First-principles data

orthorhombic HfSnO4 (Cmmm, #65), -0.5% uniaxial strain along [010] / LDA / volume 12.1 Å³/atom
rhombohedral GaSc4N5 (R-3m, #166) / PET-OMat-S (machine-learned potential) (remark: without LO-TO splitting) / highest-frequency Γ mode without LO–TO splitting 652 cm⁻¹